First-principles data

Within rev-vdW-DF2, CH2CCHCH(a) → CHCHCCH(a) + H(a) on the Ru(10-15) facet (remark: this method missed its lab check) is found to have an activation barrier from the adsorbed reactant of 0.52 eV.

Within optB88-vdW//rev-vdW-DF2, CH2NH* → CH2* + NH* on Ir(111) (remark: the same calculation in rev-vdW-DF2 missed its lab check) is found to have an activation barrier from the adsorbed reactant of 1.40 eV and an energy of the transition state relative to the gas-phase reactant of -0.41 eV.

Within r2SCAN+rVV10//rev-vdW-DF2, MoO(OH)F2(a) → MoO2F2(a) + H(a) on the Mo(110) facet (remark: the same calculation in rev-vdW-DF2 missed its lab check) is found to have an activation barrier from the adsorbed reactant of 0.78 eV.

Within RPBE//rev-vdW-DF2, CH3CNHC(a) → CH3CNC(a) + H(a) on the Rh(111) facet is found to have an activation barrier from the adsorbed reactant of 1.52 eV.

Within r2SCAN+rVV10//rev-vdW-DF2, the reaction Ru(C6H6)* → Ru* + C6H6* on Ru/Si-terminated CsCl-type RuSi(110) (remark: the same calculation in rev-vdW-DF2 missed its lab check; only an estimate, as no saddle converged) is found to have an activation barrier from the adsorbed reactant of 1.85 eV.

the reaction Si2* → 2 Si* on Si-terminated tetragonal MoSi2(112) was studied in optB88-vdW//rev-vdW-DF2 (remark: the same calculation in rev-vdW-DF2 missed its lab check; the surface itself rearranges; the saddle has no imaginary mode on a rigid slab), where its activation barrier from the adsorbed reactant equals 0.27 eV.

Within RPBE//rev-vdW-DF2, H loss from adsorbed AlH(CH3)2 to give Al(CH3)2* and H* on Al/Ni-terminated NiAl(110) with 12.8 atoms/nm² of predeposited Al (periodic surface cell of 0.94 square nanometres) (remark: the surface itself rearranges; the top lies below the separated reactants or products) is found to have an activation barrier from the adsorbed reactant of 0.19 eV, an energy of the transition state relative to the gas-phase reactant of -0.63 eV and an energy of the transition state less that on the clean surface, both relative to the gas of 0.37 eV.